With r2SCAN+rVV10, we obtain for β-Si3N4(10-10) with 4.5 NH2 and 4.5 NH per nm², after replacing 0.8 NH2 per nm² by Cl (1.32 nm² cell) a valence band maximum of the slab's upper half relative to vacuum of -5.07 eV and a local LUMO energy in the slab's upper half (vacuum level as zero) of -0.81 eV. With r2SCAN+rVV10, we obtain for the removal of one surface atom as GeO(g) on Ge(110)–H (one H per surface Ge) after uptake of 26.5 O per nm² (1.36 nm² cell) (remark: not checked against measurements; a rebuilt layer, which a real surface needn't reach; an upper bound) a ΔE_removal at the most favorable site found, with any ligands drawn from the surface of 2.91 eV. Calculations on interstitial H in amorphous Ga-Zn-O with an Ga/Zn atomic ratio of 1/1 (mean over samples) with DD-PBE0 + transition-state theory with r2SCAN prefactors (remark: a learned potential made the glass; the activation energy is too high, to judge by measurements) yield a log10 D (cm²/s) at 100 °C, q = +1 of -17.3 and a log10 D (cm²/s) at 200 °C, q = +1 of -14.0. Calculations on an Pt adatom on a free-standing 1H-MoS2 monolayer with a single top-side S vacancy, biaxially stretched by 4% (at the transition state for passing through) with r2SCAN+rVV10 yield a deformation energy of the sheet of 2.95 eV. With PW6B95-D3(BJ)//ωB97X-D3(BJ), we obtain for the gas-phase oxidative addition Rh(hfac)(CO)2 + CH4 → RhH(hfac)(CH3)(CO)2 (hfac: hexafluoroacetylacetonate) (remark: the same calculation in ωB97M-V missed its lab check on activation energies) a H(TS) − H(separated reactants) at 298 K on the singlet (S = 0) surface of 167.3 kJ mol⁻¹. Calculations on the elementary step Ti(CH2)* → Ti* + CH2* on the Si/Ti-terminated Ti5Si3(0001) slab with optB88-vdW//rev-vdW-DF2 (remark: the same calculation in rev-vdW-DF2 missed its lab check; the program warned about an electronic state; the saddle has no imaginary mode on a rigid slab) yield a transition-state energy relative to the adsorbed reactant of 0.03 eV. Calculations on one impact of a neutral 50 eV Ar atom on free sheet of graphene (incident at 75° from the normal, on a line that passes 1.77 Å from C at the top and 1.39 Å from C at the top, slab at 0 K, depths below the host's highest atom, negative above it) with r2SCAN molecular dynamics (remark: one trajectory, not a mean) yield a kinetic energy carried by the projectile 25.9 fs into the trajectory of 49.38 eV, a kinetic energy carried by the projectile 30.1 fs into the trajectory of 49.03 eV, a kinetic energy carried by the projectile 50.7 fs into the trajectory of 45.33 eV, a kinetic energy carried by the projectile 69.2 fs into the trajectory of 44.75 eV, a kinetic energy carried by the projectile 91.2 fs into the trajectory of 45.57 eV and a kinetic energy carried by the projectile 113.1 fs into the trajectory of 45.65 eV. With r2SCAN meta-GGA, we obtain for a Ga atom (bonded to 4 O; 3.25 Å from the defect) at interstitial H (charge -1; as a hydroxyl; nearest metals Ga at 2.5 Å, Zn at 2.6 Å, Ga at 2.7 Å, Zn at 2.8 Å and Ga at 3.0 Å) in a-GaZnO (Ga:Zn = 5:1) (remark: not checked against measurements; a learned potential made the glass; metals trap two of the electrons; without the cell's charged background, about 0.2 eV higher per unit of positive charge; with the core hole its sign may differ) a ΔEB(Ga 1s, initial state) with respect to the pristine-film Ga average of 0.42 eV and an initial-state Ga 1s core-level binding energy shift relative to the same atom in the defect-free structure of 0.41 eV. With HSE06 ΔSCF on r2SCAN geometries, we obtain for a calcium–lithium defect pair (Ca_{Hf}–Li_{i}) in monoclinic HfO2 (charge -1, atom: Li with 5 O at 1.89 to 2.26 Å, 1 Ca at 2.33 Å and 1 Hf at 2.63 Å, part of the defect) (remark: such values missed their lab check, which had only other elements) a ΔEB(Li 1s) relative to Li_Hf (q = -3) of 0.90 eV. With r2SCAN meta-GGA, we obtain for arsenic at the coincidence-lattice interface of copper (111) with the (0001) face of β-phase Si3N4 (one solute atom per 0.50 nm², matched at 9:1 surface cells, rotated by 0°, Si3N4 strained by -0.3% and -0.3%) (remark: this method missed its lab check; an idealized interface, with no sites tried inside the Si3N4; the conductor would break within itself first; the fracture surfaces are metastable; holds only for this coverage, as the guest rebuilds the face; includes a transfer of charge that parted faces wouldn't have) a Rice-Wang change in work of separation per solute atom, solute on the Si3N4 fracture surface (negative if embrittling) of -0.02 eV and a change in interfacial work of separation ΔW_sep per area, solute on the Si3N4 side after fracture of -0.01 J/m². Calculations on an O atom (bonded to 3 Ga at 1.88 to 2.01 Å) in amorphous Ga2O3 (defect-free, quenched sample 7) with r2SCAN with semicore states (remark: such values missed their lab check; a learned potential made the glass) yield a ¹⁷O NMR quadrupolar coupling parameter C_Q of 4.86 MHz. Calculations on a top Cu atom (originally bonded to 3 Cl) carrying 2 N2H4 on CuCl(110) surface (1.60 nm² cell) with r2SCAN+rVV10 (remark: the whole slab distorted, so it may not be the real surface) yield a Bader charge q of the copper atom of 0.60 e, an overall QTAIM (Bader) charge of the ligands of 0.30 e, an outward displacement of the Cu atom of 1.64 Å, a shortest Cu–surface bond length of 2.59 Å and a remaining back-bond count of the Cu atom to the surface of 1.